1. Sc2GeSe (I41/amd): r2SCAN bulk modulus B0 82 GPa
2. Ni3Sn4 (C2/m): PBEsol net magnetization 0.00 Bohr magnetons per atom
3. Fe5Ga2Si (R-3m), no spin: r2SCAN mass density 8.54 g/cm^3, cohesive energy 3.93 eV per atom, electronic density of states at the Fermi level N(EF) 1.784 per eV per atom
4. Fe21O23 (P1): r²SCAN+U modulus of rigidity 65 GPa, tensile modulus 173 GPa
5. BaSr2MgSi2O8 (P-3m1): r2SCAN formation enthalpy -3.27 eV per atom
6. Ho(TeO3)Cl (Pnma): HSE06 Heyd–Scuseria–Ernzerhof (HSE06) bulk modulus B 41 GPa, G_HSE06 21 GPa, HSE06 Young's modulus 54 GPa
7. Ti3Fe (Fm-3m): r2SCAN largest site-resolved magnetic moment 2.14 μB, magnetization 0.46 T, absolute spin polarisation at the Fermi level 50 %
8. MoFeSi (Pnma): r2SCAN volume 13.1 Å³/atom
9. GeSeS (P21/c): G₀W₀@r²SCAN, before the exciton computed fundamental gap from G0W0 without electron–hole interaction 3.40 eV
10. (0001)-oriented Ba4Ta2O9 surface (P63/m): r2SCAN specific surface energy 0.68 J/m²
11. ordered ZnSe0.25S0.75 (R3m): r2SCAN bulk modulus B0 75 GPa
12. (103)-oriented Fe4CoGa surface (P4/mmm): r2SCAN WF 4.70 eV
13. LiCa4B3N6 (Im-3m): HSE06 computed minimum direct energy gap 4.19 eV
14. V6O13 (C2/m): r²SCAN+U mass density 3.92 g/cm^3, ΔE vs. competing phases -5 meV/atom, electronic density of states at the Fermi level N(EF) 0.10 per eV per atom [experimental value: density = 3.91 g/cm³]
15. Mg2SnF6 (P-31m): the RPA on the volume (on r²SCAN's orbitals) RPA atomic volume 13.56 Å³/atom
16. Zn5Al2S8 (I-4m2): r2SCAN bulk modulus B0 66 GPa
17. CaPd5As2 (Immm): r2SCAN computed VBM–CBM gap 0.00 eV
18. NbBeH (Cmcm), spin-paired calculation: r2SCAN mass density 6.13 g/cm^3, cohesive energy 4.55 eV per atom, electronic density of states at the Fermi level N(EF) 0.126 per eV per atom
19. LaNb2Os2 (I4/mmm): PBEsol mass density 11.37 g/cm^3, ΔE vs. competing phases 48 meV/atom, electronic density of states at the Fermi level N(EF) 0.66 per eV per atom
20. Na8As2Se (C2/m): r²SCAN+rVV10 mass density 2.58 g/cm^3, ΔE vs. competing phases 27 meV/atom, cohesive energy 2.34 eV per atom
21. CdZnMnTe3 (Imm2), (001) surface, another cut: r2SCAN (remark: may be polar) specific surface energy 1.18 J/m²
22. CdZnTeS (R3m): HSE06 computed VBM–CBM gap 1.54 eV
23. spinel ZnGa2O4 (Fd-3m): r²SCAN+rVV10 bulk modulus B0 202 GPa [experimental value: bulk modulus = 233 GPa (spinel)]
24. Al2CS (R-3m), element: Al: GIPAW in r²SCAN-L, on the structure from r²SCAN Al-27 NMR chemical shift averaged over sites 111 ppm, largest ²⁷Al shielding span 71 ppm